Computed values

gas-phase reaction SnH3Ph → SnH2 + C6H6 | transition-state theory on ωB97M(2)//PBE0-D3(BJ) (remark: not checked against measurements) | log10 of the high-pressure-limit rate constant in s⁻¹ at 200 °C -11.3 | log10 of the high-pressure-limit rate constant in s⁻¹ at 300 °C -6.9 | log10 of the high-pressure-limit rate constant in s⁻¹ at 400 °C -3.9